Simulation summary

According to r2SCAN, ZnNdCsSe3 [Cmcm, #63] (remark: 4f moments left out) has a net magnetic moment of 0.00 μB/atom.
According to r2SCAN+rVV10, CdAgTlTe3 [Cm, #8] has a net magnetic moment of 0.00 μB/atom.
At the r2SCAN level, FeNbP [Pnma, #62] shows a net magnetic moment of 0.00 μB/atom.
At the r2SCAN level, double perovskite HoBa2SbO6 (remark: 4f moments left out) shows a net magnetic moment of 0.00 μB/atom.